Calculated properties

a short-circuited metal-insulator-metal stack (metal: Mo(110), insulator: wurtzite Al<sub>0.67</sub>Sc<sub>0.33</sub>N(0001)) (8 cation planes thick, ordered alloy with zigzag chains of the rarer cation, bcc Mo strained to fit the film, abrupt single-domain model, with 1/3 H added for each outermost cation at its top interface, polarized away from the top interface, planes counted from the interface that the polarization points away from) was studied in r²SCAN+rVV10 (remark: not checked against measurements), where its local cation–anion polar displacement normal to the interface at cation plane 1 equals 0.54 angstrom, its local cation–anion polar displacement normal to the interface at cation plane 2 equals 0.51 angstrom, its local cation–anion polar displacement normal to the interface at cation plane 3 equals 0.51 angstrom, its local cation–anion polar displacement normal to the interface at cation plane 4 equals 0.52 angstrom, its local cation–anion polar displacement normal to the interface at cation plane 5 equals 0.52 angstrom and its local cation–anion polar displacement normal to the interface at cation plane 6 equals 0.52 angstrom. a wurtzite AlN(0001) capacitor with shorted MoSi<sub>2</sub>(110) electrodes (8 cation planes thick, tetragonal MoSi2 strained to fit the film, abrupt single-domain model, polarized from bottom to top, with one N vacancy in the outermost layer at the bottom interface, one per 75 Å², neutral cell, planes counted from the interface that the polarization points away from) was studied in r²SCAN+rVV10 (remark: not checked against measurements; an electrode reconstructed), where its local cation–anion polar displacement normal to the interface at cation plane 1 equals 0.56 angstrom, its local cation–anion polar displacement normal to the interface at cation plane 2 equals 0.59 angstrom, its local cation–anion polar displacement normal to the interface at cation plane 3 equals 0.59 angstrom, its local cation–anion polar displacement normal to the interface at cation plane 4 equals 0.59 angstrom, its local cation–anion polar displacement normal to the interface at cation plane 5 equals 0.59 angstrom and its local cation–anion polar displacement normal to the interface at cation plane 6 equals 0.59 angstrom. Within r²SCAN+rVV10, a BaTiO<sub>3</sub>(001) thin-film capacitor (polar tetragonal P4mm phase) with O-terminated IrO<sub>2</sub>(110) electrodes at zero bias (short circuit) (11 cation planes thick, ending in TiO2, rutile IrO2 strained to fit the film, abrupt single-domain model, polarity named as it started, planes counted from the interface that the polarization points away from) (remark: not checked against measurements; the film didn't stay uniform, so its phase and any polarization are only the starting ones) is found to have a local cation–anion polar displacement normal to the interface at cation plane 1 of 0.21 angstrom, a local cation–anion polar displacement normal to the interface at cation plane 2 of 0.19 angstrom, a local cation–anion polar displacement normal to the interface at cation plane 3 of 0.07 angstrom, a local cation–anion polar displacement normal to the interface at cation plane 4 of 0.06 angstrom, a local cation–anion polar displacement normal to the interface at cation plane 5 of 0.07 angstrom and a local cation–anion polar displacement normal to the interface at cation plane 6 of 0.06 angstrom. a shorted capacitor of polar (Pca21) ZrO2 (111) between Cr(111) electrodes (6 cation planes thick, bcc Cr strained to fit the film, abrupt single-domain model, polarization counted from cubic fluorite, planes counted from the interface that the polarization points away from) was studied in r²SCAN+rVV10 (remark: not checked against measurements; the electrode is strained by up to 6.5%; an electrode reconstructed), where its local cation–anion polar displacement normal to the interface at cation plane 1 equals 0.19 angstrom, its local cation–anion polar displacement normal to the interface at cation plane 2 equals 0.20 angstrom, its local cation–anion polar displacement normal to the interface at cation plane 3 equals 0.20 angstrom, its local cation–anion polar displacement normal to the interface at cation plane 4 equals 0.19 angstrom, its local cation–anion polar displacement normal to the interface at cation plane 5 equals 0.20 angstrom and its local cation–anion polar displacement normal to the interface at cation plane 6 equals 0.24 angstrom. Within r²SCAN+rVV10, (001)-oriented polar orthorhombic HfO<sub>2</sub> (space group Pca2_1) between short-circuited (110)-oriented tungsten electrodes (8 cation planes thick, bcc W strained to fit the film, abrupt single-domain model, polarization counted from cubic fluorite, with 1/2 O added for each outermost cation at its top interface, polarized away from the top interface, planes counted from the interface that the polarization points away from) (remark: not checked against measurements) is found to have a local cation–anion polar displacement normal to the interface at cation plane 1 of 0.30 angstrom, a local cation–anion polar displacement normal to the interface at cation plane 2 of 0.29 angstrom, a local cation–anion polar displacement normal to the interface at cation plane 3 of 0.30 angstrom, a local cation–anion polar displacement normal to the interface at cation plane 4 of 0.30 angstrom, a local cation–anion polar displacement normal to the interface at cation plane 5 of 0.30 angstrom and a local cation–anion polar displacement normal to the interface at cation plane 6 of 0.31 angstrom. a capacitor at V = 0 (film: wurtzite Al<sub>0.86</sub>B<sub>0.14</sub>N (0001), both electrodes: TiN (111) with N termination) (8 cation planes thick, ordered alloy with zigzag chains of the rarer cation, rock-salt TiN strained to fit the film, single domain, planes counted from the interface that the polarization points away from) was studied in r²SCAN+rVV10 (remark: not checked against measurements; an electrode reconstructed; an interface reacted), where its local cation–anion polar displacement normal to the interface at cation plane 1 equals 0.61 angstrom, its local cation–anion polar displacement normal to the interface at cation plane 2 equals 0.55 angstrom, its local cation–anion polar displacement normal to the interface at cation plane 3 equals 0.56 angstrom, its local cation–anion polar displacement normal to the interface at cation plane 4 equals 0.56 angstrom, its local cation–anion polar displacement normal to the interface at cation plane 5 equals 0.56 angstrom and its local cation–anion polar displacement normal to the interface at cation plane 6 equals 0.56 angstrom. Within r²SCAN+rVV10, a tetragonal PbTiO<sub>3</sub>(001) thin film (space group P4mm) with iron (001) top and bottom electrodes shorted together (17 cation planes thick, ending in PbO, bcc Fe strained to fit the film, abrupt single-domain model, planes counted from the interface that the polarization points away from) (remark: not checked against measurements) is found to have a local cation–anion polar displacement normal to the interface at cation plane 1 of 0.43 angstrom, a local cation–anion polar displacement normal to the interface at cation plane 2 of 0.27 angstrom, a local cation–anion polar displacement normal to the interface at cation plane 3 of 0.42 angstrom, a local cation–anion polar displacement normal to the interface at cation plane 4 of 0.30 angstrom, a local cation–anion polar displacement normal to the interface at cation plane 5 of 0.40 angstrom and a local cation–anion polar displacement normal to the interface at cation plane 6 of 0.30 angstrom. a short-circuited metal-insulator-metal stack (metal: V(111), insulator: wurtzite AlN(0001)) (8 cation planes thick, bcc V strained to fit the film, abrupt single-domain model, planes counted from the interface that the polarization points away from) was studied in r²SCAN+rVV10 (remark: not checked against measurements; an electrode reconstructed), where its local cation–anion polar displacement normal to the interface at cation plane 1 equals 0.55 angstrom, its local cation–anion polar displacement normal to the interface at cation plane 2 equals 0.58 angstrom, its local cation–anion polar displacement normal to the interface at cation plane 3 equals 0.59 angstrom, its local cation–anion polar displacement normal to the interface at cation plane 4 equals 0.59 angstrom, its local cation–anion polar displacement normal to the interface at cation plane 5 equals 0.59 angstrom and its local cation–anion polar displacement normal to the interface at cation plane 6 equals 0.59 angstrom.